Computed values

compound & space group & functional & remark & result \\
\hline
Ag$_6$HgF$_8$ & R$\bar{3}$ & r2SCAN & - & energy above hull 52 meV/atom; cohesive energy 2.85 eV/atom; density 7.54 g/cm³; formation energy with spin-orbit coupling -1.190 eV/atom \\
Nb$_5$Si$_2$P & I4/mcm & r2SCAN & - & states at the Fermi level 0.52 per eV per atom \\
Tl$_3$HoSb$_2$Se$_6$ & C2/m & r²SCAN+rVV10 & 4f levels left out & theoretical least direct gap 1.02 eV; theoretical band gap with spin-orbit coupling 0.67 eV; theoretical least direct gap with spin-orbit coupling 0.87 eV \\
Ta$_2$VRh & Ama2 & r2SCAN & - & plasma frequency 3.51 eV; rms Fermi velocity 4.08 ×10⁵ m/s; resistivity times mean free path 16.9 ×10⁻¹⁶ Ω m²; lowest plasma frequency 3.48 eV; highest plasma frequency 3.56 eV; resistivity times mean free path along best axis 16.3 ×10⁻¹⁶ Ω m² \\